KLi2AsS4 in I-42m, #121 by hybrid DFT (HSE06) => enthalpy of formation -0.96 eV per atom
ScAgS2 in P-3m1, #164 by DFT-PBEsol => enthalpy of formation -1.25 eV per atom
lithium hexafluoroarsenate in Fm-3m, #225 by RPA@r2SCAN => enthalpy of formation -2.55 eV per atom
GaIn4As3Bi2 in R3m, #160 by TPSS (remark: doubtful: it includes the strain energy of another functional's geometry) => enthalpy of formation -0.07 eV per atom
Y2NBi in P4/nmm by r2SCAN+SOC => enthalpy of formation -1.51 eV per atom
LuHfNbO6 in P-31c, #163 by WC (remark: doubtful: it includes the strain energy of another functional's geometry) => enthalpy of formation -3.23 eV per atom
In3GaAlSb5 in R3m, #160 by hybrid DFT (HSE06) (remark: doubtful: it includes the strain energy of another functional's geometry) => enthalpy of formation -0.22 eV per atom
W2Mo4RuCu in Pmmm, #47 by PET-OMAD-S (machine-learned potential) => enthalpy of formation 0.11 eV per atom
Ca2PtO4 in Imma, #74 by DFT (LDA) (remark: doubtful: it includes the strain energy of another functional's geometry) => enthalpy of formation -2.27 eV per atom
Ca2AgCd in P4/mmm by PET-OMat-S (machine-learned potential) => enthalpy of formation -0.33 eV per atom
V2MoRu in Fm-3m by mBEEF => enthalpy of formation -0.35 eV per atom
NiCu3 in P4/mmm, #123 by DFT (r2SCAN) => enthalpy of formation 0.03 eV per atom
CdSiO3 in R-3 by SevenNet-0 (machine-learned potential) => enthalpy of formation -2.01 eV per atom [expt.: CdSiO3 (phase not stated): formation enthalpy = -271.06 kcal/mol (298 K)]
Ba3SrAu2O4Cl2 in Cm, #8 by DFT-PBEsol => enthalpy of formation -2.12 eV per atom
Hf5Pd3 in P4/mmm, #123 by DFT-PBEsol => enthalpy of formation -0.53 eV per atom
Rb2ZrCl2I4 in C2/m, #12 by optB86b-vdW (remark: doubtful: it includes the strain energy of another functional's geometry) => enthalpy of formation -1.77 eV per atom